Calculated properties

| Crystal | Symmetry | Functional | Remark | ω_max(Γ) [cm^-1] |
|---|---|---|---|---|
| CsKClI | R3m | PBE | without LO-TO splitting | 111 |
| Ti8Al2C3N3 | P3m1 | PET-OMat-S (machine-learned potential) | without LO-TO splitting | 642 |